TASK predicts that an interface-adjacent H interstitial at the coherent Al0.5Ga0.5N/GaN(0001) heterointerface (2.6 Å into the Al0.5Ga0.5N from interface 2, the N face, (000-1), of GaN against Al0.5Ga0.5N, bonded to 1 Ga + 1 N at charge +1, bonded to 1 Al + 2 Ga at charge -1) (remark: one site in one model; the same calculation in HSE06 missed its lab check) has an effective electron correlation energy, U_eff, of the defect in charge state 0 of -2.00 eV.
DFT (r2SCAN) predicts that a Zn atom (bonded to 5 O; 2.85 Å from the defect) at interstitial H (charge +1; as a hydroxyl; nearest metals Ga at 2.2 Å, Zn at 2.3 Å, Zn at 2.3 Å, Zn at 2.7 Å and Zn at 2.8 Å) in a-InGaZnO (In:Ga:Zn = 1:3:6) (remark: not checked against measurements; a learned potential made the glass; includes a lasting rearrangement of the glass; without the cell's charged background, about 0.2 eV higher per unit of positive charge; with the core hole its sign may differ) has a Zn 1s binding energy shift without final-state effects, relative to the Zn average in the defect-free film of 0.46 eV and an initial-state Zn 1s core-level binding energy shift relative to the same atom in the defect-free structure of 0.19 eV.
DFT (PBEsol) predicts that diffusion of the Ni_Ti-V_Ti complex in hexagonal close-packed Ti (path: the lowest for long-range travel within one plane) (remark: a rival form or path lies close; this method missed its lab check) has a lowest eigenvalue of the saddle-point elastic dipole tensor relative to the orientation-averaged ground state (positive for lattice expansion) of 0.3 eV, a middle principal value of the elastic dipole difference between the transition state and the orientational average of the ground state, positive for expansion of 1.3 eV and a highest principal value of the activation elastic dipole tensor (saddle point minus orientation-averaged ground state, positive for expansion) of 4.7 eV.
DFT (PBEsol) predicts that the band of the O-H stretch of OH bonded to Ga (one mode per cell) at the reacting site before the step O-H* + TiCl4 → O-TiCl3* + HCl on amorphous InGaZnO4 with 6.9 OH/nm² (1.2 nm² surface cell) (remark: one small patch, and a learned potential made the glass) has an average interatomic distance in the bonds that stretch of 0.971 Å.
rev-vdW-DF2 gives S substituting for one Zr atom at a depth of 4.3 Å in Si-terminated ZrSi2(021) (lattice parameters c < a < b, S relaxed off-site) a height of S relative to the top atomic plane of the clean surface of -3.57 Å, a displacement Δr of S from its nominal lattice site of 1.07 Å, a distance between S and the closest Si atom of 2.22 Å, a distance between S and the closest Zr atom of 2.62 Å, a q_Bader(S) of -1.20 e and a Δr_max (host atoms) of 0.24 Å.
DFT (r2SCAN) predicts that a Ga atom (neighbours O at 1.83, 1.85, 1.85 and 1.95 Å; nearest metal Ga at 3.07 Å) in a-InGaZnO (In:Ga:Zn = 1:4:1) (defect-free, melt-quenched sample 7) (remark: not checked against measurements; a learned potential made the glass) has a Ga 1s binding energy shift without final-state effects, relative to the Ga average in the defect-free film of 0.35 eV.
DFT (r2SCAN) predicts that a Si monovacancy in the vicinity of the Si0.5Ge0.5(001)/SiO2 interface with Si0.5Ge0.5 biaxially strained to the Si lattice parameter (0.6 Å into the amorphous SiO2 from interface 1, at a site bonded to 1 Ge + 2 O + 1 Si, Fermi level at the VBM of Si0.5Ge0.5, against Si) (remark: one site in one model; its rebonding leaves an atom further out short of a bond; not converged with the cell's size; not checked against measurements) has an E^f (q = 0) of 1.66 eV, an E^f (q = -1) of 1.49 eV and an E^f (q = -2) of 1.89 eV.
PBEsol on r2SCAN geometries predicts that Ir-site Ag in amorphous Ir45Ta55 (averaged over sites) (remark: the same calculation in r2SCAN missed its lab check; a learned potential made the glass; only 2 sites gave a value; sites were chosen for an easy hop of the host's atom) has a ΔE_a vs Ir self-diffusion, vacancy hop (barrier difference − binding) of -0.36 eV.
DD-PBE0 on HSE06 geometries gives a Hg atom occupying a Hf lattice site (Hg_Hf) in monoclinic HfO2 (charge -3, spin 1/2, about C1 symmetry, nucleus: O with 3 Hf at 2.06 to 2.12 Å, 2.39 Å from the atom with the most spin) (remark: this charge is never the stable one) an isotropic hyperfine parameter a for ¹⁷O of -98.9 MHz, a ¹⁷O anisotropic hfi parameter (A∥ − a)/2 of -7.45 MHz, a ¹⁷O C_Q of 0.50 MHz and a Voronoi spin population of the atom of 0.075 electrons.
DFT (r2SCAN) gives interstitial C next to a vacancy of Al in PdAl in P213 (remark: not checked against measurements) a ΔE_f relative to the most stable C site (Pd-rich limit set by E_f = 0 for a native defect) of 0.19 eV, a ΔE_f relative to the most stable C site (Al-rich limit set by E_f = 0 for a native defect) of 1.77 eV and a defect formation energy relative to the lowest-energy C site, with chemical potentials halfway between their extremes of 0.98 eV.
LAK on r2SCAN geometries gives a Ga atom (bonded to 4 O; 3.64 Å from the defect) at interstitial H (charge -1; as a hydroxyl; nearest metals Ga at 2.5 Å, Zn at 2.5 Å, Zn at 2.6 Å, Ga at 2.7 Å and In at 2.9 Å) in a-InGaZnO (In:Ga:Zn = 1:3:2) (remark: such values missed their lab check; a learned potential made the glass; metals trap two of the electrons, and in HSE06 such forms are almost never as stable as charge +1; includes a lasting rearrangement of the glass; the sign means little, as η is near 1) a C_Q(⁷¹Ga) of -19.7 MHz.
HSE06 ΔSCF gives an O atom (bonded to 3 Al at 1.78 to 1.83 Å; 4.1 Å from the defect's centre; 2.2 Å into the amorphous Al2O3 from the interface) at Sn on Ga's site with added H (charge 0; 1.1 Å into the amorphous InGa3Zn2O8 from the interface) in a stack of a-Al2O3 on a-InGa3Zn2O8 (remark: atoms' shifts narrowly missed their lab check; one small model of the interface) an O 1s BE shift vs. the same atom without the defect of -0.09 eV.
rev-vdW-DF2 on r2SCAN+rVV10 geometries gives one In atom on free-standing monolayer 1H-MoS2 with one S vacancy in the top face, under 2% biaxial tensile strain (remark: not checked against measurements; the top is a crossing of two electronic states) an energy barrier for penetration through the sheet from above, measured from the landing site of 5.64 eV and an out-of-plane diffusion barrier across the sheet from the bottom side, from the landing site of 5.22 eV.
HSE06 ΔSCF on r2SCAN+rVV10 geometries gives an F atom (in C2F2; bonded to C; F-C 1.34 Å) of reacted hexafluorobutadiene (split into C2F3 (on N and Si), C2F2 (on N and Si) and F (on Si)) on bare β-Si3N4 (0001) surface (adsorbed at an areal density of 0.67/nm²) (remark: not checked against measurements; the surface is metastable, as it has a lower form; other products may be lower) a ΔE_B(F 1s) relative to gas-phase C4F6, F bonded to C at 1.31 Å of -2.42 eV.
r2SCAN+rVV10 gives the etch step (*O)2SiF2 + HF(g) + NH3(g) → (*O)SiF3 + *OH + NH3(g) (HF breaking the Si-O back bond, with NH3 as the proton's relay; once the site has reacted with 1 HF) on α-cristobalite SiO2(101) with 4.9 single silanols per nm² (1.63 nm² cell) (remark: this method missed its lab check on barriers; a higher saddle may lie on the way) a reaction barrier with respect to the adsorbed reactant of 0.70 eV, a relative energy of the transition state, with the separated reactants as zero of -1.03 eV, an activation energy of the reverse reaction, measured from an intermediate of 0.55 eV and a largest cumulative energy rise from any state to a later one on the reaction and desorption pathway of 1.30 eV.
ωB97X-D3(BJ) gives the GeH4 + PH3 → GeH3PH2 + H2 protolysis transition state in the gas phase (singlet pathway) a hydrogen–hydrogen separation in the developing bond of 1.12 Å and a Mayer bond order (MBO) of the H–H bond being formed of 0.33.
harmonic transition-state theory on rev-vdW-DF2 gives CH3CHCH3* → CH3CCH3* + H* on Al/Cu-terminated η2-CuAl(001) (axes b < c < a) (remark: this method missed its lab check on barriers) a log10(k_f/s⁻¹) at 200 °C of -1.7, a log10(k_f/s⁻¹) at 300 °C of 1.0, a log10(k_f/s⁻¹) at 400 °C of 2.9 and a 300 °C reverse rate constant per site at unit coverages, log10(k/s⁻¹) of 6.2.
G0W0 from r2SCAN + r2SCAN+rVV10 relaxation energies predicts that Pb on Cd's site in Mg3CdTe4 in P-43m (an ordered alloy) (remark: spin-orbit coupling matters here, and is left out; the host's gap may be too narrow; not converged with the cell's size; not checked against measurements) has a charge-state transition level (+/0) referenced to the VBM of 0.99 eV.
TASK gives a V_O carrying 2 extra H atoms near the Al2O3/Al0.25Ga0.75N(0001) heterointerface (interface 1 between Al0.25Ga0.75N (Ga face, (0001)) and amorphous Al2O3, 0.8 Å into the Al2O3) (remark: one site in one model; the passivant doesn't stay bonded at the defect; includes a wider rearrangement of the stack; its depth differs with its charge; the same calculation in HSE06 missed its lab check) a Fermi level position above the Al0.25Ga0.75N VBM where the stable charge state changes between +4 and +2 of 1.05 eV.
r2SCAN+rVV10 predicts that Cd-doped wurtzite ZnO with Cd on 8.33% of cation sites ((0001)-oriented film at +3% epitaxial strain, biaxial, one Zn44Cd4O48 special quasirandom structure, uniform switching through the hexagonal layered (h-BN-type) phase) has a volume per cation at the transition state of 22.66 Å³, a c/a ratio at the saddle point of 1.387 and a theoretical band gap E_g (at the transition state) of 1.28 eV.
HISS gives C on O's site with added H near the interface of amorphous SiO2 on amorphous InGaZnO4 (1.2 Å into the amorphous SiO2 from interface 1) (remark: one site in one model; the passivant doesn't stay bonded at the defect; includes a wider rearrangement of the stack; an unsure charge correction; the same calculation in HSE06 missed its lab check) an E(+7/+5) − E_V, with E_V of amorphous InGaZnO4 of 1.57 eV and an E(+5/0) − E_V, with E_V of amorphous InGaZnO4 of 2.93 eV.
DFT (r2SCAN) predicts that a B–Cd defect pair (B_Ga–Cd_Ga) in alpha-GaN (in the q = -1 charge state) (remark: such values missed their lab check) has a ΔE_B(N 1s) w.r.t. perfect bulk (initial-state approx., 1 atom, 1.1 Å from defect center) of -0.76 eV, an initial-state N 1s BE shift vs. the perfect crystal (avg. of 2 atoms, 2.3 Å from defect center) of -0.15 eV, an initial-state N 1s core-level binding-energy shift relative to the perfect crystal (single atom 2.7 Å from the defect center, lower value of the 2 inequivalent sites at that distance) of -1.04 eV, a N 1s BE(defective) − BE(pristine), initial state only, single atom, higher-valued of 2 kinds of site at 2.7 Å from the defect centre of -0.95 eV, a ΔE_B(N 1s) w.r.t. perfect bulk (initial-state approx., 1 atom, 3.1 Å from defect center) of -0.17 eV and an initial-state N 1s core-level binding-energy shift relative to the perfect crystal (single atom 3.6 Å from the defect center, lower value of the 2 inequivalent sites at that distance) of -0.91 eV.
ωB97X-D3(BJ) gives the transition state of the gas-phase protolysis SiCl(CH3)(NH2)2 + NH3 → SiCl(NH2)3 + CH4 (singlet path) a magnitude of the imaginary wavenumber of 1466 cm⁻¹, a r_Si–H (extra reactant–reactant bond) of 1.87 Å, a Mayer bond index of the additional Si–H bond joining the two reactants of 0.16 and a q_Hirshfeld (first reactant fragment) of -0.18 e.
DFT (r2SCAN) gives wurtzite GaN:Mg (18.8% of cation sites) with compensating N vacancies (6.25% of N sites) (fully relaxed, one Ga39Mg9N45 SQS, lowest unconstrained polarization switching pathway found for 48 f.u.) (remark: not checked against measurements) a ferroelectric switching barrier of 78.1 meV per formula unit.